First-principles data

Crystal  Symmetry  Method  Remark  Result
Cr₂Mn₃ (110) surface  I4/mmm  r²SCAN+rVV10  -  surface energy 2.0 J/m²
MnPtAl₂  P4/mmm  r2SCAN meta-GGA  the magnetic order is undecided  magnetic moment 0.0 μB per atom